DFT results

Ca-Pt-Zn-Cd compound Ca4Pt4ZnCd (space group Pmmm, no. 47), 1 + 1 superlattice | r²SCAN | avg. distance from Cd to its 4 NNs: 2.689 angstrom